Computed values

With r2SCAN, we obtain for rhombohedral silver indium selenide [R3̄m, No. 166] (at the r2SCAN equilibrium geometry) (remark: it has a gap, or nearly one, in some functional, so may be no metal; the lattice has imaginary phonons at 295 K in one or more functionals) a ballistic conductance per area (across the (0001) plane) of 0.0793 ×10¹⁵ S/m², a ballistic conductance per area (across the (10-10) plane) of 0.0621 ×10¹⁵ S/m², a ballistic conductance per area (across the (11-20) plane) of 0.0619 ×10¹⁵ S/m² and a ballistic conductance per area (across the (10-11) plane) of 0.0615 ×10¹⁵ S/m².
With LAK, we obtain for δ-Al₃Ni₂ (remark: not checked against measurements) a ballistic conductance per area (across the (0001) plane) of 0.402 ×10¹⁵ S/m², a ballistic conductance per area (across the (10-10) plane) of 0.554 ×10¹⁵ S/m², a ballistic conductance per area (across the (11-20) plane) of 0.549 ×10¹⁵ S/m², a ballistic conductance per area (across the (10-11) plane) of 0.521 ×10¹⁵ S/m² and a ballistic conductance per area (mean over all planes) of 0.511 ×10¹⁵ S/m².
Calculations on orthorhombic Ga₃Rh [Cmcm, No. 63] (r2SCAN cell and atomic positions, with b > c > a) with r2SCAN yield a ballistic conductance per area (across the (111) plane) of 0.418 ×10¹⁵ S/m².
With r²SCAN + SOC, we obtain for orthorhombic GaPtLu [Pnma, No. 62] (r²SCAN meta-GGA geometry, axes labelled c, a, b from longest to shortest) a ballistic conductance per area (across the (111) plane) of 0.499 ×10¹⁵ S/m².
Calculations on cubic Ir₃Ge₇ [Im3̄m, No. 229] (at the r2SCAN equilibrium geometry) with LAK (remark: its Fermi surface is small, so slight doping could change this greatly) yield a ballistic conductance per area (across the (001) plane) of 0.0278 ×10¹⁵ S/m², a ballistic conductance per area (across the (110) plane) of 0.0272 ×10¹⁵ S/m² and a ballistic conductance per area (across the (111) plane) of 0.0272 ×10¹⁵ S/m².
Calculations on orthorhombic Pb₅Sc₆ [Ibam, No. 72] (at the r2SCAN equilibrium geometry, lattice constants ordered c < a < b) with LAK yield a ballistic conductance per area (across the (111) plane) of 0.179 ×10¹⁵ S/m².
Calculations on orthorhombic Sr₃Li₄Sb₄ [Immm, No. 71] (r2SCAN-optimized geometry with lattice parameters a < b < c) with r²SCAN + SOC (remark: without dispersion, so weakly bound layers or chains may lie too far apart) yield a ballistic conductance per area (across the (001) plane) of 0.0214 ×10¹⁵ S/m², a ballistic conductance per area (across the (100) plane) of 0.0484 ×10¹⁵ S/m², a ballistic conductance per area (across the (010) plane) of 0.0798 ×10¹⁵ S/m², a ballistic conductance per area (across the (110) plane) of 0.0613 ×10¹⁵ S/m², a ballistic conductance per area (across the (101) plane) of 0.0468 ×10¹⁵ S/m² and a ballistic conductance per area (across the (011) plane) of 0.0732 ×10¹⁵ S/m².
Calculations on LuNi [Pnma] (r2SCAN structure, axes b < c < a) with PBEsol yield a ballistic conductance per area (across the (001) plane) of 0.402 ×10¹⁵ S/m², a ballistic conductance per area (across the (100) plane) of 0.559 ×10¹⁵ S/m², a ballistic conductance per area (across the (010) plane) of 0.645 ×10¹⁵ S/m², a ballistic conductance per area (across the (110) plane) of 0.651 ×10¹⁵ S/m², a ballistic conductance per area (across the (101) plane) of 0.472 ×10¹⁵ S/m² and a ballistic conductance per area (across the (011) plane) of 0.562 ×10¹⁵ S/m².
With r2SCAN, we obtain for Cu3Au-type Au₃Li (at the r2SCAN equilibrium geometry) a ballistic conductance per area (across the (001) plane) of 0.598 ×10¹⁵ S/m², a ballistic conductance per area (across the (110) plane) of 0.638 ×10¹⁵ S/m² and a ballistic conductance per area (across the (111) plane) of 0.641 ×10¹⁵ S/m².
Calculations on Ti2InN [P63/mmc] (r2SCAN structure) with r2SCAN yield a ballistic conductance per area (across the (0001) plane) of 0.476 ×10¹⁵ S/m², a ballistic conductance per area (across the (10-10) plane) of 0.415 ×10¹⁵ S/m², a ballistic conductance per area (across the (11-20) plane) of 0.416 ×10¹⁵ S/m² and a ballistic conductance per area (across the (10-11) plane) of 0.423 ×10¹⁵ S/m².
With PBEsol, we obtain for Ni3Sb [Pmmn] (with the a axis shorter than b) (remark: not checked against measurements) a ballistic conductance per area (across the (001) plane) of 0.847 ×10¹⁵ S/m², a ballistic conductance per area (across the (100) plane) of 0.975 ×10¹⁵ S/m², a ballistic conductance per area (across the (010) plane) of 0.726 ×10¹⁵ S/m², a ballistic conductance per area (across the (110) plane) of 0.913 ×10¹⁵ S/m², a ballistic conductance per area (across the (101) plane) of 0.955 ×10¹⁵ S/m² and a ballistic conductance per area (across the (011) plane) of 0.781 ×10¹⁵ S/m².
Calculations on marcasite-type copper diselenide (at the r2SCAN equilibrium geometry, lattice constants ordered c < a < b) with HSE06 yield a ballistic conductance per area (across the (111) plane) of 0.564 ×10¹⁵ S/m².
Calculations on alpha-Pd₃Mg [I4/mmm, No. 139] (at the r2SCAN equilibrium geometry) with r²SCAN + SOC yield a ballistic conductance per area (across the (001) plane) of 0.372 ×10¹⁵ S/m², a ballistic conductance per area (across the (100) plane) of 0.605 ×10¹⁵ S/m², a ballistic conductance per area (across the (110) plane) of 0.610 ×10¹⁵ S/m², a ballistic conductance per area (across the (101) plane) of 0.598 ×10¹⁵ S/m² and a ballistic conductance per area (across the (111) plane) of 0.606 ×10¹⁵ S/m².
With LAK, we obtain for epsilon-SnCu₃ [Pmmn, No. 59] (r2SCAN cell and atomic positions, with b > c > a) a ballistic conductance per area (across the (001) plane) of 0.730 ×10¹⁵ S/m², a ballistic conductance per area (across the (100) plane) of 0.737 ×10¹⁵ S/m², a ballistic conductance per area (across the (010) plane) of 0.802 ×10¹⁵ S/m², a ballistic conductance per area (across the (110) plane) of 0.796 ×10¹⁵ S/m², a ballistic conductance per area (across the (101) plane) of 0.778 ×10¹⁵ S/m² and a ballistic conductance per area (across the (011) plane) of 0.756 ×10¹⁵ S/m².
Calculations on Li2Pt [P6/mmm] with LAK (remark: not checked against measurements; the lattice has imaginary phonons at 295 K in one or more functionals) yield a ballistic conductance per area (across the (0001) plane) of 0.877 ×10¹⁵ S/m², a ballistic conductance per area (across the (10-10) plane) of 0.310 ×10¹⁵ S/m², a ballistic conductance per area (across the (11-20) plane) of 0.302 ×10¹⁵ S/m², a ballistic conductance per area (across the (10-11) plane) of 0.727 ×10¹⁵ S/m² and a ballistic conductance per area (mean over all planes) of 0.556 ×10¹⁵ S/m².
Calculations on orthorhombic InAu₃ [Pmmn, No. 59] (in the setting with a < b) with RPBE (remark: not checked against measurements) yield a ballistic conductance per area (across the (001) plane) of 0.686 ×10¹⁵ S/m², a ballistic conductance per area (across the (100) plane) of 0.823 ×10¹⁵ S/m², a ballistic conductance per area (across the (010) plane) of 0.790 ×10¹⁵ S/m², a ballistic conductance per area (across the (110) plane) of 0.835 ×10¹⁵ S/m², a ballistic conductance per area (across the (101) plane) of 0.783 ×10¹⁵ S/m² and a ballistic conductance per area (across the (011) plane) of 0.741 ×10¹⁵ S/m².
Calculations on BaBi3 [Pm-3m] (r2SCAN structure) with r2SCAN (remark: without dispersion, so weakly bound layers or chains may lie too far apart; the lattice has imaginary phonons at 295 K in one or more functionals) yield a ballistic conductance per area (across the (001) plane) of 0.555 ×10¹⁵ S/m², a ballistic conductance per area (across the (110) plane) of 0.548 ×10¹⁵ S/m² and a ballistic conductance per area (across the (111) plane) of 0.561 ×10¹⁵ S/m².
With LAK, we obtain for L12 Tl₃Y (at the r2SCAN equilibrium geometry) a ballistic conductance per area (across the (001) plane) of 0.629 ×10¹⁵ S/m², a ballistic conductance per area (across the (110) plane) of 0.635 ×10¹⁵ S/m² and a ballistic conductance per area (across the (111) plane) of 0.624 ×10¹⁵ S/m².
With r²SCAN + SOC, we obtain for MnP-type iridium monosilicide (r²SCAN meta-GGA geometry, axes labelled c, a, b from longest to shortest) (remark: the lattice has imaginary phonons at 295 K in one or more functionals) a ballistic conductance per area (across the (001) plane) of 0.304 ×10¹⁵ S/m², a ballistic conductance per area (across the (100) plane) of 0.186 ×10¹⁵ S/m², a ballistic conductance per area (across the (010) plane) of 0.681 ×10¹⁵ S/m², a ballistic conductance per area (across the (110) plane) of 0.593 ×10¹⁵ S/m², a ballistic conductance per area (across the (101) plane) of 0.242 ×10¹⁵ S/m² and a ballistic conductance per area (across the (011) plane) of 0.630 ×10¹⁵ S/m².
With PBEsol, we obtain for hexagonal Re₂N [P6₃/mmc, No. 194] (at the r2SCAN equilibrium geometry) a ballistic conductance per area (across the (0001) plane) of 0.667 ×10¹⁵ S/m², a ballistic conductance per area (across the (10-10) plane) of 0.718 ×10¹⁵ S/m², a ballistic conductance per area (across the (11-20) plane) of 0.725 ×10¹⁵ S/m² and a ballistic conductance per area (across the (10-11) plane) of 0.741 ×10¹⁵ S/m².
Calculations on L12 Ru₃Nb (at the r2SCAN equilibrium geometry) with LAK yield a ballistic conductance per area (across the (001) plane) of 1.51 ×10¹⁵ S/m², a ballistic conductance per area (across the (110) plane) of 1.50 ×10¹⁵ S/m² and a ballistic conductance per area (across the (111) plane) of 1.53 ×10¹⁵ S/m².
With r²SCAN + SOC, we obtain for Ca3Rh8B6 [Fmmm] (r2SCAN structure, axes a < b < c) a ballistic conductance per area (across the (111) plane) of 0.351 ×10¹⁵ S/m².
With r2SCAN, we obtain for HfAu3 [Pmmn] (r2SCAN structure, axes a < c < b) a ballistic conductance per area (across the (001) plane) of 0.368 ×10¹⁵ S/m², a ballistic conductance per area (across the (100) plane) of 0.491 ×10¹⁵ S/m², a ballistic conductance per area (across the (010) plane) of 0.697 ×10¹⁵ S/m², a ballistic conductance per area (across the (110) plane) of 0.555 ×10¹⁵ S/m², a ballistic conductance per area (across the (101) plane) of 0.462 ×10¹⁵ S/m² and a ballistic conductance per area (across the (011) plane) of 0.547 ×10¹⁵ S/m².
With PBEsol, we obtain for SrNiGe [Pnma] (r2SCAN structure, axes b < a < c) a ballistic conductance per area (across the (001) plane) of 0.320 ×10¹⁵ S/m², a ballistic conductance per area (across the (100) plane) of 0.227 ×10¹⁵ S/m², a ballistic conductance per area (across the (010) plane) of 0.350 ×10¹⁵ S/m², a ballistic conductance per area (across the (110) plane) of 0.330 ×10¹⁵ S/m², a ballistic conductance per area (across the (101) plane) of 0.226 ×10¹⁵ S/m² and a ballistic conductance per area (across the (011) plane) of 0.374 ×10¹⁵ S/m².
Calculations on tetragonal titanium hydride (at the r2SCAN equilibrium geometry) with PBEsol yield a ballistic conductance per area (across the (001) plane) of 0.524 ×10¹⁵ S/m², a ballistic conductance per area (across the (100) plane) of 0.509 ×10¹⁵ S/m², a ballistic conductance per area (across the (110) plane) of 0.487 ×10¹⁵ S/m², a ballistic conductance per area (across the (101) plane) of 0.515 ×10¹⁵ S/m² and a ballistic conductance per area (across the (111) plane) of 0.508 ×10¹⁵ S/m².
With LAK, we obtain for tetragonal ZnPd₅P [P4/mmm, No. 123] (at the r2SCAN equilibrium geometry) a ballistic conductance per area (across the (001) plane) of 0.540 ×10¹⁵ S/m², a ballistic conductance per area (across the (100) plane) of 0.420 ×10¹⁵ S/m², a ballistic conductance per area (across the (110) plane) of 0.462 ×10¹⁵ S/m², a ballistic conductance per area (across the (101) plane) of 0.484 ×10¹⁵ S/m² and a ballistic conductance per area (across the (111) plane) of 0.487 ×10¹⁵ S/m².
Calculations on tetragonal AgPt₅P [P4/mmm, No. 123] (at the r2SCAN equilibrium geometry) with PBEsol (remark: the lattice has imaginary phonons at 295 K in one or more functionals) yield a ballistic conductance per area (across the (001) plane) of 0.810 ×10¹⁵ S/m², a ballistic conductance per area (across the (100) plane) of 0.855 ×10¹⁵ S/m², a ballistic conductance per area (across the (110) plane) of 0.848 ×10¹⁵ S/m², a ballistic conductance per area (across the (101) plane) of 0.858 ×10¹⁵ S/m² and a ballistic conductance per area (across the (111) plane) of 0.840 ×10¹⁵ S/m².
With HSE06, we obtain for D8m pentatungsten trisilicide (remark: not checked against measurements) a ballistic conductance per area (across the (001) plane) of 0.397 ×10¹⁵ S/m², a ballistic conductance per area (across the (100) plane) of 0.464 ×10¹⁵ S/m², a ballistic conductance per area (across the (110) plane) of 0.442 ×10¹⁵ S/m², a ballistic conductance per area (across the (101) plane) of 0.427 ×10¹⁵ S/m², a ballistic conductance per area (across the (111) plane) of 0.435 ×10¹⁵ S/m² and a ballistic conductance per area (mean over all planes) of 0.447 ×10¹⁵ S/m².
With r2SCAN, we obtain for CoBe12 [I4/mmm] (r2SCAN structure) a ballistic conductance per area (across the (001) plane) of 0.374 ×10¹⁵ S/m², a ballistic conductance per area (across the (100) plane) of 0.362 ×10¹⁵ S/m², a ballistic conductance per area (across the (110) plane) of 0.356 ×10¹⁵ S/m², a ballistic conductance per area (across the (101) plane) of 0.387 ×10¹⁵ S/m² and a ballistic conductance per area (across the (111) plane) of 0.393 ×10¹⁵ S/m².
Calculations on cubic trinickel silicide [Pm3̄m, No. 221] (at the r2SCAN equilibrium geometry) with PBEsol yield a ballistic conductance per area (across the (001) plane) of 0.257 ×10¹⁵ S/m², a ballistic conductance per area (across the (110) plane) of 0.289 ×10¹⁵ S/m² and a ballistic conductance per area (across the (111) plane) of 0.293 ×10¹⁵ S/m².
Calculations on γ''-Ni₃Nb [I4/mmm, No. 139] (at the r2SCAN equilibrium geometry) with HSE06 yield a ballistic conductance per area (across the (001) plane) of 0.418 ×10¹⁵ S/m², a ballistic conductance per area (across the (100) plane) of 0.591 ×10¹⁵ S/m², a ballistic conductance per area (across the (110) plane) of 0.650 ×10¹⁵ S/m², a ballistic conductance per area (across the (101) plane) of 0.563 ×10¹⁵ S/m² and a ballistic conductance per area (across the (111) plane) of 0.626 ×10¹⁵ S/m².
With HSE06, we obtain for tetragonal Hg₂Rh [P4/mmm, No. 123] (at the r2SCAN equilibrium geometry) a ballistic conductance per area (across the (001) plane) of 0.483 ×10¹⁵ S/m², a ballistic conductance per area (across the (100) plane) of 0.439 ×10¹⁵ S/m², a ballistic conductance per area (across the (110) plane) of 0.556 ×10¹⁵ S/m², a ballistic conductance per area (across the (101) plane) of 0.441 ×10¹⁵ S/m² and a ballistic conductance per area (across the (111) plane) of 0.422 ×10¹⁵ S/m².